{"formula": "Pd3Cu2In", "sg": "C2/m", "case": "point defect Cd_{In}, 1 in every 6 substituted", "xc": "PBEsol", "DOS near E_F (about ±0.4 eV) [states/eV per atom]": 0.305}
{"formula": "Ti2VO6", "sg": "P42/mnm", "case": "neutral point defect v_{O} (site 2 of 2), 36 atoms per supercell", "xc": "HSE06", "calculated electronic gap between occupied and empty levels [eV]": 0.683, "total magnetization of the cell [Bohr magnetons]": 6, "max. atomic spin moment m_s [Bohr magnetons]": 1.508}
{"formula": "C15 NbCr2", "sg": "Fd-3m", "case": "point defect Pt_{Nb}, 1 in every 8 substituted", "xc": "vdW-DF-cx", "DOS near E_F (about ±0.4 eV) [states/eV per atom]": 1.103}
{"formula": "double perovskite strontium cobalt tungstate(100)", "sg": "I4/m", "case": "11.0 Å thin film", "xc": "r2SCAN", "remark": "not the ground state", "specific surface energy [J/m²]": 1.21}
{"formula": "Au8Zn2Sn(100)", "sg": "C2/m", "case": "7.1 Å thin film", "xc": "r2SCAN", "mean nearest-neighbour (NN) spacing [angstrom]": 2.617, "slab thickness between the outermost nuclei [angstrom]": 4.981, "shortest interatomic distance [angstrom]": 2.498}
{"formula": "Sr2Pd4P3Sb", "sg": "P-4m2", "xc": "WC", "DOS near E_F (about ±0.4 eV) [states/eV per atom]": 0.487}
{"formula": "BaIrRh2In4(10-10)", "sg": "R-3m", "case": "3.9 Å thin film", "xc": "PBEsol", "specific surface energy [J/m²]": 1.06}
{"formula": "In3P2As", "sg": "Pmm2", "case": "neutral point defect In_{As}, 24 atoms per supercell", "xc": "r2SCAN", "mean radial displacement of the defect's first coordination shell (positive outward) [angstrom]": 0.116, "greatest distance moved by any host atom [angstrom]": 0.140}
{"formula": "Pt9CuIn2", "sg": "P4/mmm", "case": "neutral point defect C_{i}, 24 atoms per supercell", "xc": "WC", "DOS near E_F (about ±0.4 eV) [states/eV per atom]": 0.716}
{"formula": "Sc2Co6B", "sg": "Fm-3m", "xc": "HSE06", "DOS near E_F (about ±0.4 eV) [states/eV per atom]": 0.463}
{"formula": "Sr3Bi2 (tristrontium dibismuthide)", "sg": "R-3c", "case": "neutral point defect H_{i}, 30 atoms per supercell", "xc": "DSH", "remark": "doubtful", "calculated width of the largest electronic gap close to E_F [eV]": 0.717}
{"formula": "Ba2VO4(001)", "sg": "I4/mmm", "case": "13.3 Å thin film", "xc": "vdW-DF-cx", "remark": "doubtful: it includes the strain energy of another functional's geometry", "specific surface energy [J/m²]": 0.52}
{"formula": "ordered Hf0.5Ti0.5N(10-10)", "sg": "P-3m1", "case": "3.6 Å thin film", "xc": "r2SCAN", "DOS near E_F (about ±0.2 eV) [states/eV per atom]": 0.507}
{"formula": "ZnGa4Al5", "sg": "P-1", "case": "point defect Sn_{Ga} (site 2 of 2), 1 in every 20 substituted", "xc": "HSE12s", "DOS near E_F (about ±0.4 eV) [states/eV per atom]": 0.326}
{"formula": "Ni3Cu(11-20)", "sg": "R-3m", "case": "6.2 Å thin film", "xc": "BEEF-vdW", "magnetic moment [μ_B/atom]": 0.46}
{"formula": "SrRuCoAs2", "sg": "I-4m2", "case": "point defect K_{Sr}, 1 in every 5 substituted", "xc": "r2SCAN+SOC", "substitution energy E_sub [eV]": 1.11}